Simulation summary

Crystal	Space group	System	Method	V/N [Å3/atom]
Sn5PbTe6	P-31m	-	DFT-r2SCAN	33
ordered Si0.5Ge0.5	R-3m	(11-20) biaxial strain, ε = +2%	WC	22
TaSrO3	Imma	-	DFT-HSE06	13
HgCa2P2	I4/mmm	-	SOGGA	26